Formula  Symmetry  System  Theory  Remark  Magnetic moment [μB per atom]
Ni2CrAl3O8  R-3m  -  HSE06  -  0.50
Mn2FePtNi2 intermetallic  P3m1  -  r2SCAN  -  2.07
KMnAs (potassium manganese arsenide)  P4/nmm  -  LDA  not the ground state  0.58
TiHf2VO8 (titanium hafnium vanadium oxide)  C222  biaxial ε∥ = -1%, (100) plane  HSE06  -  0.08